Calculations on ordered Ta0.5Nb0.5Ru3 [No. 123] ((001) in-plane biaxial strain of -0.8%) with PET-MAD-S 1.6 (machine-learned potential) yield an energy relative to the unstrained cell of 1.053 meV/atom and a mean in-plane stress, positive in tension of -1.457 GPa.

With r²SCAN+D3(BJ), we obtain for H4SnN2F2 [C2/m] (+2.25% shear strain between [001] and [010]) an energy relative to the unstrained cell of 0.107 meV/atom and a shear stress of 0.180 GPa.

Calculations on W3Mo [R-3m] (-1% biaxial strain in the (0001) plane) with EAM (force field) yield an energy relative to the unstrained cell of 5.347 meV/atom and a mean in-plane stress, positive in tension of -5.431 GPa.

With SevenNet-l3i5 (machine-learned potential), we obtain for ordered MgSe0.25Te0.75 [No. 156] ((0001) in-plane biaxial strain of +1%, no out-of-plane cell relaxation) an energy relative to the unstrained cell of 1.592 meV/atom and a mean in-plane stress, positive in tension of 0.767 GPa.

With DFT-PBEsol, we obtain for Ge2 Ni3 Pd1 Si2 [No. 6] (under uniaxial strain of +3% in the [001] direction, other dimensions fixed) an energy relative to the unstrained cell of 7.079 meV/atom and a uniaxial stress, positive in tension of 5.602 GPa.

With DFT-PBEsol, we obtain for ordered In0.25Ga0.25Al0.5P [No. 156] ((0001) in-plane biaxial strain of +1.5%) an energy relative to the unstrained cell of 5.013 meV/atom and a mean in-plane stress, positive in tension of 2.486 GPa.

Calculations on Bi5 Sb1 Se6 [No. 156] ([1-100]–[0001] shear strain: +6.75%) with GFN1-xTB (tight binding) yield an energy relative to the unstrained cell of 10.47 meV/atom and a shear stress of 1.809 GPa.

Calculations on TiO2-II (under uniaxial strain of +1.6% in the [001] direction, other dimensions fixed) with MACE-MPA-0 (machine-learned potential) yield an energy relative to the unstrained cell of 2.781 meV/atom and a uniaxial stress, positive in tension of 5.235 GPa.

Calculations on O7 W1 Zn4 [No. 216] ((111) in-plane biaxial strain of +2%, no out-of-plane cell relaxation) with DFT (LDA) (remark: doubtful) yield an energy relative to the unstrained cell of 11.00 meV/atom.

Calculations on W2MoSi6 [C222] (-1.5% uniaxial strain along [001], other dimensions held) with r²SCAN+rVV10 yield an energy relative to the unstrained cell of 4.491 meV/atom and a uniaxial stress, positive in tension of -7.386 GPa.

Calculations on Ga1 N5 Sc2 Y2 [No. 160] ((0001) in-plane biaxial strain of -3%, no out-of-plane cell relaxation) with DFT-PBEsol yield an energy relative to the unstrained cell of 35.11 meV/atom and a mean in-plane stress, positive in tension of -16.34 GPa.

Calculations on Hf1 N3 Ti1 Zr1 [No. 156] (ε_[0001] = -0.5%, uniaxial) with SevenNet-l3i5 (machine-learned potential) yield an energy relative to the unstrained cell of 0.249 meV/atom and a uniaxial stress, positive in tension of -1.422 GPa.

With DFT-PBE, we obtain for Br4 Cs6 O1 [No. 167] ((0001) in-plane biaxial strain of +0.8%) an energy relative to the unstrained cell of 0.293 meV/atom and a mean in-plane stress, positive in tension of 0.141 GPa.

Calculations on a sheet of Mo1 O5 V1 (+1% in-plane uniaxial strain perpendicular to the shortest lattice vector) with DFT-r2SCAN yield an energy relative to the unstrained cell of -4.002 meV/atom and a uniaxial stress, positive in tension of 0.273 N/m.

With DFT-PBE, we obtain for Ba2AgSb [Fm-3m] (+1% biaxial strain in the (110) plane, other dimensions held) an energy relative to the unstrained cell of 1.367 meV/atom and a mean in-plane stress, positive in tension of 0.651 GPa.

With MACE-MPA-0 (machine-learned potential), we obtain for cubic BaZrO3 (ε_[001] = -2.4%, uniaxial) an energy relative to the unstrained cell of 7.520 meV/atom and a uniaxial stress, positive in tension of -6.727 GPa.

Calculations on Ga1 N1 ((0001) in-plane biaxial strain of +1%, no out-of-plane cell relaxation) with rSCAN yield an energy relative to the unstrained cell of 3.447 meV/atom and a mean in-plane stress, positive in tension of 5.096 GPa.

Calculations on ordered InGa0.5Al0.5O3 [No. 8] ((100) in-plane biaxial strain of -2.4%) with SevenNet-l3i5 (machine-learned potential) yield an energy relative to the unstrained cell of 7.862 meV/atom and a mean in-plane stress, positive in tension of -4.322 GPa.

With DFT-PBEsol, we obtain for ordered Mg0.75Cd0.125Zn0.125O [No. 123] (ε_[001] = +1%, uniaxial) an energy relative to the unstrained cell of 0.591 meV/atom and a uniaxial stress, positive in tension of 2.038 GPa.

Calculations on a sheet of As2Se3 (+2.4% uniaxial strain in its plane, at right angles to a shortest lattice vector) with MACE-MPA-0+D3(BJ) (machine-learned potential) yield an energy relative to the unstrained cell of 1.086 meV/atom and a uniaxial stress, positive in tension of 0.408 N/m.

With GFN1-xTB (tight binding), we obtain for Co1 Ni1 Si4 [No. 166] (ε_[11-20] = +0.75%, uniaxial) an energy relative to the unstrained cell of 0.244 meV/atom and a uniaxial stress, positive in tension of 0.697 GPa.

Calculations on γ-InSe [No. 160] (ε_[11-20] = +2%, uniaxial) with PBE+D3 yield an energy relative to the unstrained cell of 1.865 meV/atom and a uniaxial stress, positive in tension of 0.980 GPa.

With PET-MAD-S 1.6 (machine-learned potential), we obtain for lithium niobate-type ZnGeO3 ((0001) in-plane biaxial strain of -2%) an energy relative to the unstrained cell of 12.38 meV/atom and a mean in-plane stress, positive in tension of -10.72 GPa.

With MACE-MPA-0 (machine-learned potential), we obtain for Al2 Ni1 Ru1 [No. 123] ((001) in-plane biaxial strain of +1.6%) an energy relative to the unstrained cell of 7.538 meV/atom and a mean in-plane stress, positive in tension of 5.726 GPa.